Simulation summary

formula; symmetry; system; functional; remark; result
RuIr3O8; Cmmm, orthorhombic; -; r²SCAN; -; D(E) averaged from about 0.4 eV below to about 0.4 eV above E_F 0.451 states/eV per atom
MgCuAl2; Cmcm, orthorhombic; Fe incorporated on the Cu sublattice (Fe(Cu)), substituted fraction x = 1/8; PBEsol; -; D(E) averaged from about 0.4 eV below to about 0.4 eV above E_F 0.362 states/eV per atom
WMoC2; P-3m1; In substituting for Mo, 25% In; LDA; -; D(E) averaged from about 0.4 eV below to about 0.4 eV above E_F 0.311 states/eV per atom
ordered Hf0.25Zr0.75N; R-3m, rhombohedral; W incorporated on the Zr sublattice (W(Zr)) (site 2 of 2), substituted fraction x = 1/12; SCAN; -; D(E) averaged from about 0.4 eV below to about 0.4 eV above E_F 0.303 states/eV per atom
ε-Ag3Sn; -; Zn incorporated on the Ag sublattice (Zn(Ag)) (site 1 of 2), Zn doping level: 4.17%; PBEsol; doubtful: the k-mesh, or the interpolation on it, may be too coarse; D(E) averaged from about 0.4 eV below to about 0.4 eV above E_F 0.275 states/eV per atom
TiMoN2; P-6, hexagonal; -; r²SCAN; -; D(E) averaged from about 0.4 eV below to about 0.4 eV above E_F 0.162 states/eV per atom
Zr2RuC; P63/mmc, hexagonal; neutral Ru interstitial (Ru(i)), 32-atom simulation cell; r²SCAN; -; D(E) averaged from about 0.4 eV below to about 0.4 eV above E_F 0.621 states/eV per atom
ordered Al0.5In0.5; P4/mmm, tetragonal; -; PBEsol; -; "D(E) averaged from about 0.4 eV below to about 0.4 eV above E_F 0.427 states/eV per atom; direction-averaged Drude plasma frequency 11.91 eV; free-carrier plasma energy in the ab plane 11.43 eV; free-carrier plasma energy in the c direction 12.80 eV; ρ × λ (directional average) 5.689 10⁻¹⁶ Ω m²; bulk resistivity × MFP, basal plane 6.101 10⁻¹⁶ Ω m²"
RbAu4In2; I4/mcm, tetragonal; -; r²SCAN+D4; -; D(E) averaged from about 0.4 eV below to about 0.4 eV above E_F 0.317 states/eV per atom
2H-niobium disulfide; -; neutral B in an interstitial position (B(i)), 24-atom simulation cell; GFN1-xTB (tight binding); -; D(E) averaged from about 0.4 eV below to about 0.4 eV above E_F 0.699 states/eV per atom
Ca2Pb3Sn3; P-4m2, tetragonal; -; PBE; doubtful; D(E) averaged from about 0.4 eV below to about 0.4 eV above E_F 0.474 states/eV per atom
RhPt; R-3m; neutral Rh vacancy, 32-atom cell; PBEsol; -; D(E) averaged from about 0.4 eV below to about 0.4 eV above E_F 1.552 states/eV per atom
Ta2W4CN5; Cm, monoclinic; O incorporated on the N sublattice (O(N)) (site 2 of 5), O doping level: 20%; BLYP; -; D(E) averaged from about 0.4 eV below to about 0.4 eV above E_F 0.334 states/eV per atom
HfSeTe; P3m1, trigonal; -; PBE+D3(BJ); -; D(E) averaged from about 0.4 eV below to about 0.4 eV above E_F 0.217 states/eV per atom
titanium disilicide (TiSi2); C2/c, monoclinic; Al incorporated on the Si sublattice (Al(Si)) (12-fold site), substituted fraction x = 1/20; PBEsol; -; D(E) averaged from about 0.4 eV below to about 0.4 eV above E_F 0.279 states/eV per atom
pyrite-type palladium diselenide; -; -; PBE; -; D(E) averaged from about 0.4 eV below to about 0.4 eV above E_F 0.580 states/eV per atom
Au; Fm-3m; -; LDA; doubtful; D(E) averaged from about 0.4 eV below to about 0.4 eV above E_F 0.266 states/eV per atom
InBAs2; P-4m2, tetragonal; -; PBEsol+D3; -; D(E) averaged from about 0.4 eV below to about 0.4 eV above E_F 0.091 states/eV per atom
RuIrBr6; P-31m, trigonal; I incorporated on the Br sublattice (I(Br)), substituted fraction x = 1/18; PBE+D3(BJ); -; D(E) averaged from about 0.4 eV below to about 0.4 eV above E_F 0.380 states/eV per atom
Ta3C2Si; P63/mmc, hexagonal; B incorporated on the C sublattice (B(C)), B doping level: 6.25%; r²SCAN; -; D(E) averaged from about 0.4 eV below to about 0.4 eV above E_F 0.417 states/eV per atom
WMoN2; P63/mmc; -; LDA; doubtful: the average over energy may be far from the value at the Fermi level itself, and can even change the other way; D(E) averaged from about 0.4 eV below to about 0.4 eV above E_F 0.387 states/eV per atom
GeSiCSn; P3m1; neutral Ge-on-Sn antisite, 36-atom cell; LDA; -; D(E) averaged from about 0.4 eV below to about 0.4 eV above E_F 0.073 states/eV per atom
MgIrAl2; Fm-3m; -; PBE; -; D(E) averaged from about 0.4 eV below to about 0.4 eV above E_F 0.242 states/eV per atom
PtTe; R-3m, rhombohedral; Sb incorporated on the Te sublattice (Sb(Te)), Sb doping level: 25%; PBE+D3(BJ); -; D(E) averaged from about 0.4 eV below to about 0.4 eV above E_F 0.485 states/eV per atom
TaW2N3; P-6m2, hexagonal; O incorporated on the N sublattice (O(N)) (site 3 of 4), O doping level: 16.7%; r²SCAN; -; D(E) averaged from about 0.4 eV below to about 0.4 eV above E_F 0.355 states/eV per atom
rock-salt SnSb; Fm-3m; neutral H interstitial, 32-atom cell; r²SCAN; -; D(E) averaged from about 0.4 eV below to about 0.4 eV above E_F 0.413 states/eV per atom
HfTiSSe3; P3m1; neutral S vacancy, 24-atom cell; vdW-DF-cx; -; D(E) averaged from about 0.4 eV below to about 0.4 eV above E_F 0.396 states/eV per atom
BaIn4Si3; P4/mmm, tetragonal; -; LAK; -; D(E) averaged from about 0.4 eV below to about 0.4 eV above E_F 0.416 states/eV per atom
Al3S4; I41/amd; Pb substituting for Al (6-fold site), 1 in 12; r²SCAN; -; D(E) averaged from about 0.4 eV below to about 0.4 eV above E_F 0.205 states/eV per atom
cesium superoxide (CsO2); I4/mmm, tetragonal; F incorporated on the O sublattice (F(O)), 1-in-16 doping, with -2% equibiaxial strain parallel to (001); BLYP; -; D(E) averaged from about 0.4 eV below to about 0.4 eV above E_F 1.295 states/eV per atom
NbW3Se8; Pmm2; -; r²SCAN+D3(BJ); -; D(E) averaged from about 0.4 eV below to about 0.4 eV above E_F 0.265 states/eV per atom
silver (Ag); -; neutral C in an interstitial position (C(i)), 27-atom simulation cell; PBE; doubtful: the k-mesh, or the interpolation on it, may be too coarse; D(E) averaged from about 0.4 eV below to about 0.4 eV above E_F 0.315 states/eV per atom